Li4Ca2O(BO3)2 [C2/m] by DFT-r2SCAN -> net magnetic moment μ 0.00 μB/atom